Computed values

intermetallic Zr₂NiAl₃(101̄1) [R3̄m, #166] (outermost layer Zr, subsurface Al) was studied in r²SCAN, where its electron work function equals 3.6 eV.

Within r²SCAN, a (010) slab of thorium iron boride (Th₂FeB₁₀) [Pbam, #55] (outermost layer B, subsurface B and Th) is found to have an electron work function of 4.5 eV.

Within r²SCAN, ordered NiGe₀.₇₅Si₀.₂₅(101̄) [Pm, #6] (outermost layer half a plane of Ge, subsurface Ge and Si) is found to have an electron work function of 4.8 eV.

intermetallic TbNi₄Au(111) [F4̄3m, #216] (outermost layer Au, subsurface Ni) was studied in r²SCAN, where its electron work function equals 4.8 eV.

A (101̄0) slab of samarium silver silicide (SmAgSi) [P6̄2m, #189] (outermost layer SmAgSi, subsurface Ag) was studied in r²SCAN, where its electron work function equals 3.3 eV.

Within r²SCAN, the (001) surface of Fe6GaAl [P4/mmm] (ending in FeGa over 2 Fe) is found to have an electron work function of 4.6 eV.

Within r2SCAN+rVV10, a (100) slab of lanthanum tin sulfide (LaSn₃S₆) [P2₁/m, #11] (outermost layer Sn, subsurface S) is found to have an electron work function of 5.2 eV.

A (100) slab of yttrium manganese boride (Y₃MnB₇) [Cmcm, #63] (outermost layer Y₃MnB₇, subsurface Y₃MnB₇) was studied in r²SCAN, where its electron work function equals 3.6 eV.